Calculated properties

At the r2SCAN+U level, YNp2O6 (P-1, triclinic) shows a saturation magnetisation μ_0M_s of 0.50 T.
According to r2SCAN meta-GGA, Ti2W2Mn (I4/mmm, tetragonal) has a Curie temperature of 736 K, a mean-field critical temperature of 1010 K, a Curie–Weiss θ of 1010 K and a width of the magnon spectrum of 431 meV.